Formula  Symmetry  Case  Method  Remark  Speed of sound (longitudinal, polycrystalline) [km/s]  Speed of sound (shear waves, polycrystal) [km/s]  Debye temperature (elastic) [K]
CrFeSe6Sr2  No. 225  -  PET-OMat-S (machine-learned potential)  -  3.103  0.844  99.14
rhodium aluminide (RhAl)  No. 198  in the PdAl lattice  PET-OMAD-S (machine-learned potential)  -  5.358  2.647  365.0
Mo2IrCo2Pt3  Pmm2  -  r2SCAN meta-GGA  -  5.147  2.691  369.6
Al8AsP7  No. 42  -  DFT (PBEsol)  -  7.556  4.208  507.6
AsB4P3  No. 38  -  r2SCAN meta-GGA  -  10.28  6.741  956.7
MnFePt3Ni3  C2/m  -  DFT (PBEsol)  -  5.127  2.760  393.0
FeRuTaTl  No. 216  -  HISS  -  5.188  2.889  386.4
F6Fr2Pd  No. 225  -  PET-MAD-S 1.6 (machine-learned potential)  -  3.087  1.699  206.6
Cr2TaZrC4  P2/m  -  DFT (PBEsol)  not the ground state  7.414  4.336  663.0
Hf2N4VZr  No. 47  in the Hf2ZrTiN4 lattice  HSE06 hybrid DFT  -  7.018  4.144  612.1
Pd2Yb  No. 227  -  PET-OMat-S (machine-learned potential)  -  3.994  2.030  255.9
Cl6NbRb2  No. 225  in the Rb2NbBr6 lattice  PET-MAD-S 1.6 (machine-learned potential)  -  1.860  1.177  120.2